Formula & Space group & Case & Theory & Computed energy gap [eV] \\
\hline
BiTaNa₂O₆ & #146 & +1.6% (10-10) biaxial strain & r²SCAN & 1.55 \\
Ni₃AgCu₂O₆ & #12 & - & OFR2 & 0.00 \\
Al₂Zn₂Sr & #69 & - & LDA (VWN) & 0.00 \\
SnSi9 & R3m & - & rev-vdW-DF2 & 0.00 \\
NbTaN & #164 & - & rVV10 & 0.00 \\
Ga₆Sb₃Se₂S & #12 & - & HISS & 0.00 \\
TiNb & #65 & - & HSE12 & 0.00 \\
GaPd & #62 & at the lattice parameters of PdSn & r²SCAN & 0.00 \\